Simulation summary

Ti on Zr's site next to a vacancy of O in monoclinic ZrO2 (P21/c) was studied in r²SCAN, where its pair binding energy for Ti_Zr⁺¹ + V_O⁺² -> (Ti_Zr–V_O)⁺³ (energy released on pairing) equals 0.37 eV, its pair binding energy for Ti_Zr⁰ + V_O⁺² -> (Ti_Zr–V_O)⁺² (energy released on pairing) equals 0.49 eV, its pair binding energy for Ti_Zr⁰ + V_O⁺¹ -> (Ti_Zr–V_O)⁺¹ (energy released on pairing) equals 0.68 eV, its pair binding energy for Ti_Zr⁻¹ + V_O⁺¹ -> (Ti_Zr–V_O)⁰ (energy released on pairing) equals 0.66 eV and its pair binding energy for Ti_Zr⁻¹ + V_O⁰ -> (Ti_Zr–V_O)⁻¹ (energy released on pairing) equals 0.26 eV.
A calcium atom occupying a hafnium lattice site complexed with a zirconium atom occupying a hafnium lattice site in monoclinic hafnium dioxide was studied in PBE0, where its pair binding energy for Ca_Hf⁻² + Zr_Hf⁰ -> (Ca_Hf–Zr_Hf)⁻² (energy released on pairing) equals 0.05 eV.
A fluorine atom occupying a nitrogen lattice site complexed with a manganese atom occupying a gallium lattice site in wurtzite gallium mononitride was studied in HSE, where its pair binding energy for Fermi energy at the valence band edge (energy released on pairing) equals -0.75 eV, its pair binding energy for Fermi energy at mid-gap (energy released on pairing) equals 1.45 eV, its pair binding energy for Fermi energy at the conduction band edge (energy released on pairing) equals 0.69 eV and its pair binding energy for neutral defects (energy released on pairing) equals 2.02 eV.
Within r²SCAN, Ge on In's site next to Ge on In's site in bixbyite In2O3 (Ia-3) is found to have a pair binding energy for Ge_In⁺¹ + Ge_In⁺¹ -> (Ge_In–Ge_In)⁺² (energy released on pairing) of -0.58 eV.
A carbon atom occupying an aluminum lattice site complexed with a magnesium atom occupying an aluminum lattice site in alpha-aluminium oxide (R3̄c, No. 167) was studied in HSE, where its pair binding energy for C_Al⁺² + Mg_Al⁺¹ -> (C_Al–Mg_Al)⁺³ (energy released on pairing) equals 0.88 eV, its pair binding energy for C_Al⁺² + Mg_Al⁰ -> (C_Al–Mg_Al)⁺² (energy released on pairing) equals 1.08 eV, its pair binding energy for C_Al⁺¹ + Mg_Al⁰ -> (C_Al–Mg_Al)⁺¹ (energy released on pairing) equals 1.11 eV, its pair binding energy for C_Al⁺¹ + Mg_Al⁻¹ -> (C_Al–Mg_Al)⁰ (energy released on pairing) equals 0.82 eV, its pair binding energy for C_Al⁰ + Mg_Al⁻¹ -> (C_Al–Mg_Al)⁻¹ (energy released on pairing) equals 0.36 eV and its pair binding energy for C_Al⁻¹ + Mg_Al⁻¹ -> (C_Al–Mg_Al)⁻² (energy released on pairing) equals -0.06 eV.
Within HSE, F on O's site next to Ta on Hf's site in HfZrO4 (Pc) (an ordered alloy) (remark: some electrons of Ta_Hf(-3) may be the host's own) is found to have a pair binding energy for F_O⁺¹ + Ta_Hf⁻³ -> (F_O–Ta_Hf)⁻² (energy released on pairing) of 0.66 eV.
A chlorine atom occupying an oxygen lattice site complexed with a nitrogen atom occupying an oxygen lattice site in beta-gallia was studied in HSE, where its pair binding energy for Fermi energy at mid-gap (energy released on pairing) equals 0.30 eV, its pair binding energy for Fermi energy at the conduction band edge (energy released on pairing) equals 0.68 eV and its pair binding energy for neutral defects (energy released on pairing) equals 2.39 eV.
Within HSE, a silicon atom occupying a germanium lattice site complexed with a germanium vacancy in tetragonal germanium oxide (remark: Si_Ge–v_Ge(+2) can rearrange into a lower defect; Si_Ge–v_Ge can rearrange into a lower defect; v_Ge(0) can rearrange into a lower defect; the host may rearrange around v_Ge(0); v_Ge can rearrange into a lower defect) is found to have a pair binding energy for Si_Ge⁰ + V_Ge⁰ + 2 h⁺ -> (Si_Ge–V_Ge)⁺² (energy released on pairing) of 0.16 eV.
A fluorine atom occupying an oxygen lattice site complexed with a fluorine atom occupying an oxygen lattice site in alpha-quartz silicon(IV) oxide was studied in HSE, where its pair binding energy for F_O⁺¹ + F_O⁺¹ -> (F_O–F_O)⁺² (energy released on pairing) equals -0.59 eV, its pair binding energy for F_O⁻¹ + F_O⁺¹ -> (F_O–F_O)⁰ (energy released on pairing) equals 3.03 eV and its pair binding energy for F_O⁻¹ + F_O⁻¹ -> (F_O–F_O)⁻² (energy released on pairing) equals -0.82 eV.
Arsenic at a substitutional site complexed with gallium at a substitutional site in diamond cubic elemental silicon was studied in r²SCAN, where its pair binding energy for As_Si⁺¹ + Ga_Si⁻¹ -> (As_Si–Ga_Si)⁰ (energy released on pairing) equals 0.71 eV.
Antisite carbon on the silicon sublattice complexed with antisite carbon on the silicon sublattice in 3C-carborundum was studied in HSE, where its pair binding energy for C_Si⁰ + C_Si⁰ + 2 h⁺ -> (C_Si–C_Si)⁺² (energy released on pairing) equals 0.41 eV, its pair binding energy for C_Si⁰ + C_Si⁰ + h⁺ -> (C_Si–C_Si)⁺¹ (energy released on pairing) equals 0.19 eV and its pair binding energy for C_Si⁰ + C_Si⁰ -> (C_Si–C_Si)⁰ (energy released on pairing) equals -0.06 eV.
Within HSE, a copper atom occupying a gallium lattice site complexed with an interstitial lithium atom in zinc-blende gallium monoarsenide is found to have a pair binding energy for Fermi energy at the valence band edge (energy released on pairing) of 0.37 eV, a pair binding energy for Fermi energy at mid-gap (energy released on pairing) of 0.89 eV, a pair binding energy for Fermi energy at the conduction band edge (energy released on pairing) of 0.89 eV and a pair binding energy for neutral defects (energy released on pairing) of 1.72 eV.